Simulation summary

At the EAM (force field) level, CoNiAg₂Cu₄ [P4/nmm, #129] (superlattice period 2 + 2) shows a bulk modulus K of 118 GPa.
At the MACE-MPA-0 (machine-learned potential) level, InGaPSb [Pmm2, #25] shows an E_form of -0.18 eV/atom.